First-principles data

At the PET-OMAD-S (machine-learned potential) level, Ta3Ti3BSi2 (space group P31m) (superlattice, 2/2 stacking) shows a volume of 14.7 Å³ per atom.
According to PBE, TaCrP2 (space group Imm2) (remark: doubtful) has a net moment of 0.05 μB per atom.
According to PET-OMat-S+D3(BJ) (machine-learned potential), a 2D sheet of MgCl2 (bilayer, 180° twist, Cl on top of Cl) has a binding energy of the two layers of 0.134 J/m².
According to LDA, ordered Sn0.5Ge0.5S0.75SeTe0.25 (space group P3m1) (superlattice, 2/2 stacking) has a density of states within about 0.4 eV of the Fermi level of 0.301 states/eV per atom.
At the PBE+D3(BJ) level, a 2D sheet of WS2 (bilayer, 180° twist, S on top of S) shows an ionization potential of 5.50 eV.
At the rVV10 level, Mg3Sb2As2P2 (space group P-42m) (superlattice, 2/2 stacking) shows an energy of formation of -0.11 eV per atom.
According to LDA, ordered NiGe0.5Si0.5 (space group Pmc21) (remark: doubtful: it includes the strain energy of another functional's geometry) has an energy of formation of -0.44 eV per atom.
According to GLLB-SC, ZnCdTe2 (space group P3m1) (3 + 3 superlattice) has a mean electron mass of 0.08 electron masses.
At the LDA level, a 2D sheet of GaSe (parallel-stacked bilayer, Se on top of Ga) shows an ionization potential of 5.64 eV.
At the PBEsol level, BTaO4 (space group I41/amd) (remark: doubtful) shows a mean electron mass of 3.66 electron masses.
According to PBEsol, ordered Cd0.5Zn0.5Se0.5Te0.25S0.25 (space group P3m1) (superlattice, 2/2 stacking) has a hole mass (harmonic mean over directions) of 0.202 m_e.
According to LDA, LaYSc2O6 (space group P-3m1) (1 + 1 superlattice) has a mean electron mass of 0.96 electron masses.